| crystal | symmetry | system | functional | remark | Fermi contact hyperfine parameter a of ¹¹⁵In [MHz] | anisotropic ¹¹⁵In hyperfine interaction constant b (A∥ = a + 2b) [MHz] |
|---|---|---|---|---|---|---|
| bixbyite In2O3 | Ia-3 | Cr on In's site, charge +2, spin 1/2, on the In site with 6 O at a mean 2.19 Å, about C2 symmetry, nucleus: In with 6 O at 2.09 to 2.37 Å, 3.86 Å from the atom with the most spin, mean of 2 alike | hybrid DFT (HSE06) | the isotropic part lacks core polarization | 28.9 | 0.57 |
| indium monophosphide (InP) | - | nearest-neighbor Hᵢ–O_P pair, charge +1, spin 1/2, about C3v symmetry, nucleus: In with 4 P at 2.55 to 2.56 Å, 6.19 Å from the atom with the most spin, mean of 3 alike | DD-PBE0 on HSE06 geometries | this charge is never the stable one; the isotropic part lacks core polarization | 90.9 | 6.29 |